Simulation summary

Rh3SbTe (Pmc2_1); r²SCAN+rVV10; volume per atom 19.2 Å^3/atom
gallium niobium oxide (GaNbO4) (C2/m); r²SCAN; shear modulus μ 67 GPa; Young's modulus 180 GPa
potassium zinc oxide (K2Zn2O3) (P2_1/c); HSE; theoretical smallest direct band-gap energy Eg,dir 3.14 eV
lanthanum bismuth telluride (La5Bi4Te) (Immm), (010) slab; r²SCAN (remark: on (010), next to La); dissociative chemisorption energy of H2O with fragments on neighbouring sites at the r²SCAN level -0.97 eV
Ge2Se7Sr3 (P2_1/c), sodium at the strontium position; derived from HSE06, and from the study of a defect (r²SCAN+rVV10, against HSE06's band edges, with one trapped carrier's self-interaction removed); energy separation between the dopant's acceptor level and the closer band edge 0.62 eV
iridium silicide (Ir3Si5) (P2_1/c), nickel at an interstitial site; the study of a defect (r²SCAN, against HSE06's band edges); formation energy of the defect with the Fermi level at mid-gap, under growth conditions that favour it 0.42 eV; interstitial formation energy at mid-gap (elemental reference) -0.26 eV
Au-Cd-Al compound Au7CdAl2 (P2_1), (100) slab; r²SCAN; γ_surf 0.84 J/m²
Ba3P6Si4 (P2_1/m); r²SCAN+rVV10; shear modulus μ 36 GPa; Young's modulus 89 GPa
Li5TaO5 (C2/m); G0W0@r²SCAN, before the exciton; theoretical G0W0 band gap without excitonic effects 6.38 eV
HfMoMn (Imma); r²SCAN; highest magnetic moment on any atom 2.53 Bohr magnetons; Js 0.00 T; absolute value of the spin polarization at EF 0.00 %; FM stabilisation energy against the most favourable competing order -64 meV per magnetic atom
silver tantalum tungsten oxide (AgTaWO6) (R3); r²SCAN+U; magnetic moment per atom 0.00 Bohr magnetons per atom
Ag2SSnTe3Zn (Cm); r²SCAN+rVV10; shear modulus μ 15 GPa; Young's modulus 41 GPa